Computed values

r2SCAN run on amorphous gallium-zinc oxide (2:1 Ga:Zn), O atom (bonded to 2 Ga and 2 Zn; 3.16 Å from the defect) at an O vacancy holding one H (charge +1; as H on metal; the missing O was bonded to 3 Ga; nearest metals Ga at 1.7 Å, Ga at 2.1 Å, Ga at 3.0 Å, Ga at 3.0 Å and Zn at 3.1 Å) (remark: such values missed their lab check; a learned potential made the glass) finished: electric quadrupole coupling constant C_Q of the O-17 nucleus = 3.17 MHz, EFG asymmetry parameter η = 0.06
rev-vdW-DF2 run on monolayer GaSe-type InS on a polar monolayer of α-In2Se3-type Ga2Se3, 1×1 on 1×1 cells, the polar layer strained to fit, the polar layer's dipole away from GaSe-type InS, which lies on its sixfold side (remark: not checked against measurements) finished: E_v vs. top-surface vacuum level = -6.273 eV, E_CBM w.r.t. the vacuum above the top surface = -5.458 eV
r2SCAN on r2SCAN+rVV10 geometries run on a free-standing (-111) film of 6 cation layers cut from monoclinic (P21/c) ZrO2, bare, doped with 1 Nb for Zr and 1 N for O per 44 Å² cell, dopants in the outermost cation layer (remark: the same calculation in r2SCAN+rVV10 missed its lab check) finished: segregation energy from the film center, negative if favorable = -0.462 eV per Nb
LAK on r2SCAN geometries run on amorphous In-Ga-Zn-O (In:Ga:Zn = 2:1:1), In atom (bonded to 5 O; to 6 O without the defect; 2.31 Å from the defect) at an O vacancy holding one H (charge +1; as H on metal; the missing O was bonded to 3 In; nearest metals In at 1.9 Å, In at 2.1 Å, In at 2.3 Å, In at 3.1 Å and Ga at 3.3 Å) (remark: such values missed their lab check, which had only other elements; a learned potential made the glass) finished: nuclear quadrupole interaction constant C_Q(¹¹⁵In) = 221 MHz
HSE06 run on AlN, Ga_Al–V_Al pair, charge 0, spin 3/2, about Cs symmetry, nucleus: N with 2 Al at 1.86 Å and 1 Ga at 1.92 Å, 3.44 Å from the atom with the most spin finished: p-orbital spin population in the atom's PAW sphere = 0.453 electrons
HSE06 run on alpha-Al2O3, In_Al, total spin moment of 0 μB in the 0 charge state and 1 μB in the -1 charge state (remark: one charge is never the lowest (negative U); from an extrapolated curve; such values missed their lab check) finished: structural relaxation energy of the q = -1 state from the atomic positions of the q = 0 state = 1.48 eV, Huang–Rhys factor S for relaxation in charge state -1 from the geometry of charge state 0 = 33
r2SCAN-D4/SMD//B3LYP-D4 run on cleavage of the Si-N bond in Si(OH)3-NH2 (Si3N4 cluster model) by aqueous F⁻ in the presence of NH4⁺, 3 more H2O in the explicit shell, preassociated etchant at 1 mol/L, a further (second) alternative to the lowest route, associative (remark: this method missed its lab check; ωB97M-V's Si-N barriers are far below those from measured etch rates) finished: overall free-energy barrier ΔG‡ (25 °C, largest climb from the reactants or any earlier minimum) = 30.8 kJ mol⁻¹
B3LYP-D4/C-PCM run on the first transition state in the aqueous cleavage of the Ge-O bond of Ge(OH)3-OSiH3 (a cluster model of SiGe's oxide) by H3PO4, 4 further explicit waters, etchant at 1 mol/L, associative path; at this point: Ge-O forms finished: Ge-O bond distance (bond to the leaving group) = 1.782 Å, magnitude of the imaginary vibrational frequency = 61 cm^-1, forming Ge–O bond distance = 2.603 Å, ∠(forming bond, bond to LG) = 172 degrees
HSE06-D3(BJ)//r2SCAN+rVV10 run on amorphous ZrF4, reaction Zr* + 4 F* + 3 CH3OH(g) → Zr vacancy + ZrF(OCH3)3(g) + 3 HF(g) at a top Zr atom (originally bonded to 6 F), 1.39 nm² cell (remark: r2SCAN+rVV10 missed its lab check on which materials etch; one site of one small amorphous model) finished: ΔE_rxn per atom removed (overall reaction) = 3.94 eV
optB88-vdW//rev-vdW-DF2 run on reaction SiCl2* → SiCl* + Cl* on Ni/Si-terminated NiSi(111) precovered with 3.5 Cl per nm², supercell area of 1.16 nm² (remark: the same calculation in rev-vdW-DF2 missed its lab check on clean surfaces' barriers; the saddle has no imaginary mode on a rigid slab; the surface itself rearranges) finished: energy barrier for the surface reaction from the adsorbed initial state = 0.28 eV, reverse reaction barrier with respect to separately adsorbed products = 0.85 eV, change in apparent activation energy relative to the clean surface, both measured from the gas phase = 0.44 eV
DD-PBE0 run on interstitial H in amorphous In-Ga-Sn-Zn oxide (In:Ga:Sn:Zn = 2:1:1:2), 145-atom sample no. 6, Fermi level at the conduction band minimum, against ½H2 (remark: a learned potential made the glass; not checked against measurements; includes a lasting rearrangement of the glass) finished: formation energy at the energetically preferred site for a hydroxyl beside a pair of trapped electrons, net charge -1 = -0.01 eV
r2SCAN on HSE06 geometries run on wurtzite GaN (P63mc), Si on Ga's site next to interstitial N, charge +1, spin 1/2, about Cs symmetry, nucleus: Si with 4 N at 1.69 to 1.78 Å, part of the defect, 2.61 Å from the atom with the most spin (remark: the isotropic part lacks core polarization) finished: ²⁹Si Fermi contact term = -106 MHz, axial component b of the ²⁹Si hyperfine tensor (A∥ = a + 2b) = -8.41 MHz